Within band alignment (HSE06, as a correction to r2SCAN+rVV10), a (010)-oriented columbite CaNb₂O₆ surface (remark: about 0.6 eV less on a face of like energy) is found to have a VBM offset below the O₂/H₂O redox level at pH 7 (HSE06) of 3.41 eV.